a-InGaO (In:Ga = 1:2), O atom (neighbours Ga at 1.84 Å (which has 4 O), Ga at 1.87 Å (5 O), Ga at 1.89 Å (6 O)), pristine, quenched model 6, 1 eV broadening, energies calibrated against the measured ZnO peak
functional: r2SCAN with half a core hole
remark: such values missed their lab check; a learned potential made the glass
onset of the O K-edge absorption (where the cross-section reaches 0.25 Mb): 533.00 eV
centroid of the O K-edge absorption (over 528 to 548 eV): 540.00 eV
peak energy of the O K-edge absorption (1st of 2 peaks): 534.8 eV
peak energy of the O K-edge absorption (2nd of 2 peaks): 541.9 eV

In-Ga-Zn oxide (amorphous, 2:3:1 metal atomic ratio), O atom (of a hydroxyl; neighbours In at 2.19 Å (which has 6 O), In at 2.20 Å (6 O), In at 2.32 Å (5 O); H at 1.005 Å; 1.01 Å from the defect) at interstitial H (charge +1; as a hydroxyl; nearest metals Ga at 2.6 Å, Zn at 2.6 Å, In at 2.7 Å, In at 2.7 Å and In at 2.7 Å), spectrum broadened by 1 eV, photon energies calibrated using the experimental ZnO peak
functional: r2SCAN with half a core hole
remark: such values missed their lab check; a learned potential made the glass; the structure isn't a minimum in HSE06; includes a lasting rearrangement of the glass
onset of the O K-edge absorption (where the cross-section reaches 0.25 Mb): 533.08 eV
centroid of the O K-edge absorption (over 528 to 548 eV): 540.08 eV
peak energy of the O K-edge absorption (1st of 2 peaks): 534.5 eV
peak energy of the O K-edge absorption (2nd of 2 peaks): 541.6 eV

In-Ga-Zn oxide (amorphous, 1:1:2 metal atomic ratio), O atom (neighbours Ga at 1.86 Å (which has 4 O), Zn at 2.06 Å (4 O), In at 2.12 Å (6 O), In at 2.23 Å (6 O)), pristine, quenched model 5, 1 eV broadening, energies calibrated against the measured ZnO peak
functional: r2SCAN with a full core hole
remark: such values missed their lab check; a learned potential made the glass
onset of the O K-edge absorption (where the cross-section reaches 0.25 Mb): 532.62 eV
centroid of the O K-edge absorption (over 528 to 548 eV): 538.50 eV
peak energy of the O K-edge absorption (1st of 2 peaks): 534.8 eV
peak energy of the O K-edge absorption (2nd of 2 peaks): 538.6 eV

amorphous Ga-Zn oxide (Ga:Zn = 5:1), O atom (neighbours Ga at 1.81 Å (which has 4 O), Zn at 1.88 Å (3 O), Zn at 1.96 Å (4 O)), defect-free, quenched sample 6, 1 eV broadening, energy scale calibrated to ZnO's measured peak
functional: r2SCAN with half a core hole
remark: such values missed their lab check; a learned potential made the glass
onset of the O K-edge absorption (where the cross-section reaches 0.25 Mb): 532.44 eV
centroid of the O K-edge absorption (over 528 to 548 eV): 539.30 eV
peak energy of the O K-edge absorption (1st of 4 peaks): 534.3 eV
peak energy of the O K-edge absorption (2nd of 4 peaks): 536.2 eV
peak energy of the O K-edge absorption (3rd of 4 peaks): 540.6 eV
peak energy of the O K-edge absorption (4th of 4 peaks): 545.8 eV

a-InGaZnO$_{4}$ cooled at a rate of 270 × 10¹² K/s, O atom (of a hydroxyl; neighbours Zn at 1.97 Å (which has 4 O), Zn at 2.06 Å (4 O), Ga at 2.10 Å (5 O); H at 0.984 Å; 0.98 Å from the defect) at interstitial H (charge +1; as a hydroxyl; nearest metals Zn at 2.3 Å, Zn at 2.5 Å, Ga at 2.7 Å, Ga at 3.0 Å and In at 3.0 Å), spectrum broadened by 1 eV, photon energies calibrated using the experimental ZnO peak
functional: r2SCAN with half a core hole
remark: such values missed their lab check; a learned potential made the glass
onset of the O K-edge absorption (where the cross-section reaches 0.25 Mb): 534.00 eV
centroid of the O K-edge absorption (over 528 to 548 eV): 540.23 eV
peak energy of the O K-edge absorption (1st of 2 peaks): 536.9 eV
peak energy of the O K-edge absorption (2nd of 2 peaks): 540.5 eV

In-Ga-Zn oxide (amorphous, 2:1:2 metal atomic ratio), O atom (of a hydroxyl; neighbours Zn at 1.96 Å (which has 4 O), Zn at 1.96 Å (4 O), Zn at 2.19 Å (5 O); H at 0.978 Å; 0.98 Å from the defect) at interstitial H (charge +1; as a hydroxyl; nearest metals Zn at 2.4 Å, Zn at 2.5 Å, Zn at 2.5 Å, In at 2.6 Å and In at 3.0 Å), spectrum broadened by 1 eV, photon energies calibrated using the experimental ZnO peak
functional: r2SCAN with a full core hole
remark: such values missed their lab check; a learned potential made the glass; includes a lasting rearrangement of the glass
onset of the O K-edge absorption (where the cross-section reaches 0.25 Mb): 533.91 eV
centroid of the O K-edge absorption (over 528 to 548 eV): 539.55 eV
peak energy of the O K-edge absorption (1st of 3 peaks): 536.4 eV
peak energy of the O K-edge absorption (2nd of 3 peaks): 537.9 eV
peak energy of the O K-edge absorption (3rd of 3 peaks): 545.3 eV

amorphous In-Ga-Zn oxide (In:Ga:Zn = 2:1:3), O atom (neighbours Ga at 1.91 Å (which has 4 O), In at 2.16 Å (6 O), In at 2.19 Å (6 O), In at 2.30 Å (6 O)), defect-free, quenched sample 6, 1 eV broadening, energy scale calibrated to ZnO's measured peak
functional: r2SCAN with a full core hole
remark: such values missed their lab check; a learned potential made the glass
onset of the O K-edge absorption (where the cross-section reaches 0.25 Mb): 531.90 eV
centroid of the O K-edge absorption (over 528 to 548 eV): 538.56 eV
peak energy of the O K-edge absorption (1st of 2 peaks): 533.5 eV
peak energy of the O K-edge absorption (2nd of 2 peaks): 538.1 eV

In-Ga-Zn oxide (amorphous, 3:2:1 metal atomic ratio), O atom (neighbours Ga at 1.87 Å (which has 4 O), In at 2.18 Å (6 O), In at 2.28 Å (6 O), In at 2.31 Å (6 O)), pristine, quenched model 5, 1 eV broadening, energies calibrated against the measured ZnO peak
functional: r2SCAN with half a core hole
remark: such values missed their lab check; a learned potential made the glass
onset of the O K-edge absorption (where the cross-section reaches 0.25 Mb): 532.16 eV
centroid of the O K-edge absorption (over 528 to 548 eV): 538.71 eV
peak energy of the O K-edge absorption (1st of 2 peaks): 534.4 eV
peak energy of the O K-edge absorption (2nd of 2 peaks): 538.2 eV

In-Ga-Zn oxide (amorphous, 1:2:1 metal atomic ratio), O atom (neighbours Ga at 1.86 Å (which has 4 O), Ga at 1.88 Å (4 O), Zn at 1.90 Å (3 O); 2.85 Å from the defect) at an O vacancy (charge +2; the missing O was bonded to 1 In, 1 Ga and 2 Zn; nearest metals Ga at 2.5 Å, In at 2.6 Å, Zn at 2.6 Å, Zn at 3.4 Å and Ga at 3.5 Å), spectrum broadened by 1 eV, photon energies calibrated using the experimental ZnO peak
functional: r2SCAN with a full core hole
remark: such values missed their lab check; a learned potential made the glass
onset of the O K-edge absorption (where the cross-section reaches 0.25 Mb): 532.55 eV
centroid of the O K-edge absorption (over 528 to 548 eV): 538.76 eV
peak energy of the O K-edge absorption (1st of 2 peaks): 534.3 eV
peak energy of the O K-edge absorption (2nd of 2 peaks): 537.5 eV

In-Ga-Zn oxide (amorphous, 1:3:2 metal atomic ratio), hydroxyl's O at interstitial H (charge +1)
functional: r2SCAN with a full core hole
remark: such values missed their lab check; a learned potential made the glass; some sites include a lasting rearrangement of the glass
onset of the O K-edge absorption (where the cross-section reaches 0.25 Mb, with 1 eV broadening, calibrated to ZnO's measured peak, mean over 35 sites): 533.67 eV
onset of the O K-edge absorption (where the cross-section reaches 0.25 Mb, with 1 eV broadening, calibrated to ZnO's measured peak, lowest of 35 sites): 532.75 eV
onset of the O K-edge absorption (where the cross-section reaches 0.25 Mb, with 1 eV broadening, calibrated to ZnO's measured peak, highest of 35 sites): 534.44 eV
scatter (1σ) of the onset of the O K-edge absorption (over 35 sites): 0.41 eV
onset of the O K-edge absorption (where the cross-section reaches 0.25 Mb, with 1 eV broadening, calibrated to ZnO's measured peak, mean over the 3 sites where it's bonded to 2 Ga): 534.10 eV
onset of the O K-edge absorption (where the cross-section reaches 0.25 Mb, with 1 eV broadening, calibrated to ZnO's measured peak, mean over the 5 sites where it's bonded to 1 Ga and 1 Zn): 533.85 eV

In-Ga-Zn oxide (amorphous, 1:4:1 metal atomic ratio), O atom (neighbours Ga at 1.91 Å (which has 5 O), In at 2.13 Å (5 O), In at 2.16 Å (6 O)), pristine, quenched model 4, 1 eV broadening, energies calibrated against the measured ZnO peak
functional: r2SCAN with half a core hole
remark: such values missed their lab check; a learned potential made the glass
onset of the O K-edge absorption (where the cross-section reaches 0.25 Mb): 531.25 eV
centroid of the O K-edge absorption (over 528 to 548 eV): 538.87 eV
peak energy of the O K-edge absorption (1st of 3 peaks): 533.0 eV
peak energy of the O K-edge absorption (2nd of 3 peaks): 540.8 eV
peak energy of the O K-edge absorption (3rd of 3 peaks): 543.2 eV

a-InZnO (In:Zn = 1:5), O atom (neighbours Zn at 1.98 Å (which has 4 O), Zn at 1.98 Å (5 O), Zn at 2.10 Å (4 O), In at 2.22 Å (5 O)), pristine, quenched model 1, 1 eV broadening, energies calibrated against the measured ZnO peak
functional: LAK with a full core hole on r2SCAN geometries
remark: such values missed their lab check; a learned potential made the glass
onset of the O K-edge absorption (where the cross-section reaches 0.25 Mb): 531.77 eV
centroid of the O K-edge absorption (over 528 to 548 eV): 538.42 eV
peak energy of the O K-edge absorption (1st of 3 peaks): 534.2 eV
peak energy of the O K-edge absorption (2nd of 3 peaks): 540.4 eV
peak energy of the O K-edge absorption (3rd of 3 peaks): 543.1 eV

a-GaZnO (Ga:Zn = 1:2), O atom (neighbours Zn at 1.85 Å (which has 4 O), Zn at 1.88 Å (4 O), Zn at 1.89 Å (4 O)), pristine, quenched model 7, 1 eV broadening, energies calibrated against the measured ZnO peak
functional: r2SCAN with a full core hole
remark: such values missed their lab check; a learned potential made the glass
onset of the O K-edge absorption (where the cross-section reaches 0.25 Mb): 531.52 eV
centroid of the O K-edge absorption (over 528 to 548 eV): 538.80 eV
peak energy of the O K-edge absorption (1st of 3 peaks): 534.5 eV
peak energy of the O K-edge absorption (2nd of 3 peaks): 537.5 eV
peak energy of the O K-edge absorption (3rd of 3 peaks): 545.8 eV

amorphous In-Ga oxide (In:Ga = 1:5), O atom (of a hydroxyl; neighbours Ga at 1.87 Å (which has 5 O), In at 2.19 Å (5 O); H at 0.978 Å; 0.98 Å from the defect) at interstitial H (charge +1; as a hydroxyl; nearest metals Ga at 2.4 Å, Ga at 2.5 Å, In at 2.7 Å, Ga at 2.8 Å and Ga at 3.0 Å), 1 eV broadening, energy scale calibrated to ZnO's measured peak
functional: LAK with a full core hole on r2SCAN geometries
remark: such values missed their lab check; a learned potential made the glass
onset of the O K-edge absorption (where the cross-section reaches 0.25 Mb): 534.10 eV
centroid of the O K-edge absorption (over 528 to 548 eV): 539.34 eV
peak energy of the O K-edge absorption (1st of 2 peaks): 536.5 eV
peak energy of the O K-edge absorption (2nd of 2 peaks): 539.5 eV

a-InZnO (In:Zn = 2:1), O atom (of a hydroxyl; neighbours Zn at 2.02 Å (which has 4 O), Zn at 2.09 Å (4 O), In at 2.33 Å (6 O); H at 0.967 Å; 0.97 Å from the defect) at interstitial H (charge +1; as a hydroxyl; nearest metals Zn at 2.4 Å, Zn at 2.5 Å, Zn at 2.5 Å, In at 2.8 Å and Zn at 2.9 Å), spectrum broadened by 1 eV, photon energies calibrated using the experimental ZnO peak
functional: LAK with a full core hole on r2SCAN geometries
remark: such values missed their lab check; a learned potential made the glass
onset of the O K-edge absorption (where the cross-section reaches 0.25 Mb): 532.69 eV
centroid of the O K-edge absorption (over 528 to 548 eV): 539.03 eV
peak energy of the O K-edge absorption (1st of 2 peaks): 537.0 eV
peak energy of the O K-edge absorption (2nd of 2 peaks): 538.9 eV

amorphous Ga$_{2}$O$_{3}$, O atom (neighbours Ga at 1.85 Å (which has 4 O), Ga at 1.87 Å (4 O), Ga at 1.95 Å (5 O); 3.12 Å from the defect) at an O vacancy (charge 0; the missing O was bonded to 3 Ga; nearest metals Ga at 1.6 Å, Ga at 1.7 Å, Ga at 1.8 Å, Ga at 3.2 Å and Ga at 3.4 Å), spectrum broadened by 1 eV, photon energies calibrated using the experimental ZnO peak
functional: LAK with a full core hole on r2SCAN geometries
remark: such values missed their lab check; a learned potential made the glass
onset of the O K-edge absorption (where the cross-section reaches 0.25 Mb): 532.53 eV
centroid of the O K-edge absorption (over 528 to 548 eV): 539.11 eV
peak energy of the O K-edge absorption (1st of 3 peaks): 534.5 eV
peak energy of the O K-edge absorption (2nd of 3 peaks): 540.2 eV
peak energy of the O K-edge absorption (3rd of 3 peaks): 546.3 eV

amorphous In-Zn oxide (In:Zn = 5:1), O atom (neighbours In at 2.01 Å (which has 5 O), In at 2.02 Å (5 O), In at 2.11 Å (6 O)), defect-free, quenched sample 7, rearranged to a lower form, 1 eV broadening, energy scale calibrated to ZnO's measured peak
functional: r2SCAN with a full core hole
remark: such values missed their lab check; a learned potential made the glass
onset of the O K-edge absorption (where the cross-section reaches 0.25 Mb): 531.63 eV
centroid of the O K-edge absorption (over 528 to 548 eV): 538.28 eV
peak energy of the O K-edge absorption (1st of 4 peaks): 533.3 eV
peak energy of the O K-edge absorption (2nd of 4 peaks): 534.8 eV
peak energy of the O K-edge absorption (3rd of 4 peaks): 539.3 eV
peak energy of the O K-edge absorption (4th of 4 peaks): 546.8 eV

amorphous In-Ga-Zn oxide (In:Ga:Zn = 4:1:1), O atom (neighbours Zn at 1.97 Å (which has 5 O), In at 2.05 Å (5 O), In at 2.13 Å (6 O)), defect-free, quenched sample 7, 1 eV broadening, energy scale calibrated to ZnO's measured peak
functional: r2SCAN with a full core hole
remark: such values missed their lab check; a learned potential made the glass
onset of the O K-edge absorption (where the cross-section reaches 0.25 Mb): 531.13 eV
centroid of the O K-edge absorption (over 528 to 548 eV): 538.40 eV
peak energy of the O K-edge absorption (1st of 3 peaks): 534.0 eV
peak energy of the O K-edge absorption (2nd of 3 peaks): 537.8 eV
peak energy of the O K-edge absorption (3rd of 3 peaks): 543.1 eV

amorphous In-Zn oxide (In:Zn = 1:2), O atom (neighbours Zn at 1.92 Å (which has 4 O), Zn at 2.13 Å (5 O), In at 2.19 Å (6 O), In at 2.24 Å (5 O)), defect-free, quenched sample 4, 1 eV broadening, energy scale calibrated to ZnO's measured peak
functional: r2SCAN with half a core hole
remark: such values missed their lab check; a learned potential made the glass
onset of the O K-edge absorption (where the cross-section reaches 0.25 Mb): 531.46 eV
centroid of the O K-edge absorption (over 528 to 548 eV): 538.55 eV
peak energy of the O K-edge absorption (1st of 4 peaks): 534.4 eV
peak energy of the O K-edge absorption (2nd of 4 peaks): 538.6 eV
peak energy of the O K-edge absorption (3rd of 4 peaks): 541.0 eV
peak energy of the O K-edge absorption (4th of 4 peaks): 546.9 eV

a-GaZnO (Ga:Zn = 1:5), O atom (neighbours Ga at 1.88 Å (which has 4 O), Zn at 1.97 Å (4 O), Zn at 2.01 Å (3 O), Zn at 2.03 Å (4 O); 3.19 Å from the defect) at an O vacancy (charge +2; the missing O was bonded to 2 Ga and 1 Zn; nearest metals Zn at 2.3 Å, Ga at 2.9 Å, Ga at 2.9 Å, Zn at 3.0 Å and Zn at 3.2 Å), spectrum broadened by 1 eV, photon energies calibrated using the experimental ZnO peak
functional: r2SCAN with half a core hole
remark: such values missed their lab check; a learned potential made the glass; includes a lasting rearrangement of the glass
onset of the O K-edge absorption (where the cross-section reaches 0.25 Mb): 532.31 eV
centroid of the O K-edge absorption (over 528 to 548 eV): 539.11 eV
peak energy of the O K-edge absorption (1st of 4 peaks): 534.2 eV
peak energy of the O K-edge absorption (2nd of 4 peaks): 536.5 eV
peak energy of the O K-edge absorption (3rd of 4 peaks): 538.5 eV
peak energy of the O K-edge absorption (4th of 4 peaks): 540.5 eV

In-Ga-Zn oxide (amorphous, 3:1:1 metal atomic ratio), O atom (of a hydroxyl; neighbours Ga at 1.93 Å (which has 5 O), Ga at 2.11 Å (6 O), In at 2.62 Å (6 O); H at 0.982 Å; 0.98 Å from the defect) at interstitial H (charge +1; as a hydroxyl; nearest metals Ga at 2.4 Å, In at 2.6 Å, Ga at 2.6 Å, In at 2.9 Å and In at 2.9 Å), spectrum broadened by 1 eV, photon energies calibrated using the experimental ZnO peak
functional: r2SCAN with half a core hole
remark: such values missed their lab check; a learned potential made the glass
onset of the O K-edge absorption (where the cross-section reaches 0.25 Mb): 533.89 eV
centroid of the O K-edge absorption (over 528 to 548 eV): 540.07 eV
peak energy of the O K-edge absorption (1st of 3 peaks): 535.9 eV
peak energy of the O K-edge absorption (2nd of 3 peaks): 539.1 eV
peak energy of the O K-edge absorption (3rd of 3 peaks): 540.8 eV

amorphous In-Zn oxide (In:Zn = 1:3), O atom (of a hydroxyl; neighbours Zn at 1.94 Å (which has 4 O), In at 2.06 Å (6 O); H at 0.999 Å; 1.0 Å from the defect) at interstitial H (charge +1; as a hydroxyl; nearest metals Zn at 2.3 Å, Zn at 2.5 Å, In at 2.6 Å, In at 2.9 Å and Zn at 2.9 Å), 1 eV broadening, energy scale calibrated to ZnO's measured peak
functional: r2SCAN with half a core hole
remark: such values missed their lab check; a learned potential made the glass; includes a lasting rearrangement of the glass
onset of the O K-edge absorption (where the cross-section reaches 0.25 Mb): 533.11 eV
centroid of the O K-edge absorption (over 528 to 548 eV): 540.24 eV
peak energy of the O K-edge absorption (the only peak): 541.1 eV

In-Ga-Zn oxide (amorphous, 2:1:1 metal atomic ratio), hydroxyl's O at interstitial H (charge +1)
functional: r2SCAN with half a core hole
remark: such values missed their lab check; a learned potential made the glass; some sites aren't minima in HSE06; some sites include a lasting rearrangement of the glass
onset of the O K-edge absorption (where the cross-section reaches 0.25 Mb, with 1 eV broadening, calibrated to ZnO's measured peak, mean over 33 sites): 533.58 eV
onset of the O K-edge absorption (where the cross-section reaches 0.25 Mb, with 1 eV broadening, calibrated to ZnO's measured peak, lowest of 33 sites): 532.63 eV
onset of the O K-edge absorption (where the cross-section reaches 0.25 Mb, with 1 eV broadening, calibrated to ZnO's measured peak, highest of 33 sites): 535.06 eV
scatter (1σ) of the onset of the O K-edge absorption (over 33 sites): 0.57 eV
onset of the O K-edge absorption (where the cross-section reaches 0.25 Mb, with 1 eV broadening, calibrated to ZnO's measured peak, mean over the 7 sites where it's bonded to 2 In and 1 Zn): 533.14 eV
onset of the O K-edge absorption (where the cross-section reaches 0.25 Mb, with 1 eV broadening, calibrated to ZnO's measured peak, mean over the 8 sites where it's bonded to 3 In): 533.33 eV

a-GaZnO (Ga:Zn = 1:1), O atom (neighbours Ga at 1.86 Å (which has 5 O), Zn at 1.93 Å (4 O), Zn at 1.95 Å (5 O); 3.22 Å from the defect) at an O vacancy (charge +2; the missing O was bonded to 1 Ga and 3 Zn; nearest metals Ga at 2.5 Å, Zn at 2.6 Å, Zn at 2.7 Å, Zn at 2.8 Å and Ga at 3.6 Å), spectrum broadened by 1 eV, photon energies calibrated using the experimental ZnO peak
functional: r2SCAN with half a core hole
remark: such values missed their lab check; a learned potential made the glass; includes a lasting rearrangement of the glass
onset of the O K-edge absorption (where the cross-section reaches 0.25 Mb): 532.12 eV
centroid of the O K-edge absorption (over 528 to 548 eV): 538.95 eV
peak energy of the O K-edge absorption (1st of 4 peaks): 534.1 eV
peak energy of the O K-edge absorption (2nd of 4 peaks): 537.3 eV
peak energy of the O K-edge absorption (3rd of 4 peaks): 543.7 eV
peak energy of the O K-edge absorption (4th of 4 peaks): 547.0 eV

a-InZnO (In:Zn = 1:1), O atom (of those within 4 Å) whose 1s level changes most at an O vacancy (charge 0)
functional: LAK with a full core hole on r2SCAN geometries
remark: such values missed their lab check; a learned potential made the glass; some sites may ionize in a larger cell; some sites aren't minima in HSE06; some sites include a lasting rearrangement of the glass
onset of the O K-edge absorption (where the cross-section reaches 0.25 Mb, with 1 eV broadening, calibrated to ZnO's measured peak, mean over 25 sites): 531.41 eV
onset of the O K-edge absorption (where the cross-section reaches 0.25 Mb, with 1 eV broadening, calibrated to ZnO's measured peak, lowest of 25 sites): 530.75 eV
onset of the O K-edge absorption (where the cross-section reaches 0.25 Mb, with 1 eV broadening, calibrated to ZnO's measured peak, highest of 25 sites): 532.30 eV
scatter (1σ) of the onset of the O K-edge absorption (over 25 sites): 0.38 eV
onset of the O K-edge absorption (where the cross-section reaches 0.25 Mb, with 1 eV broadening, calibrated to ZnO's measured peak, mean over the 10 sites where it's bonded to 2 In and 2 Zn): 531.32 eV
onset of the O K-edge absorption (where the cross-section reaches 0.25 Mb, with 1 eV broadening, calibrated to ZnO's measured peak, mean over the 3 sites where it's bonded to 3 In and 1 Zn): 531.64 eV

amorphous In-Ga oxide (In:Ga = 2:1), O atom (neighbours Ga at 1.86 Å (which has 3 O), In at 2.06 Å (5 O), In at 2.11 Å (5 O); 2.39 Å from the defect) at an O vacancy (charge 0; the missing O was bonded to 2 In and 1 Ga; nearest metals Ga at 1.6 Å, In at 1.9 Å, In at 2.6 Å, Ga at 3.1 Å and In at 3.6 Å), 1 eV broadening, energy scale calibrated to ZnO's measured peak
functional: r2SCAN with a full core hole
remark: such values missed their lab check; a learned potential made the glass
onset of the O K-edge absorption (where the cross-section reaches 0.25 Mb): 531.35 eV
centroid of the O K-edge absorption (over 528 to 548 eV): 538.54 eV
peak energy of the O K-edge absorption (1st of 3 peaks): 532.6 eV
peak energy of the O K-edge absorption (2nd of 3 peaks): 538.1 eV
peak energy of the O K-edge absorption (3rd of 3 peaks): 543.5 eV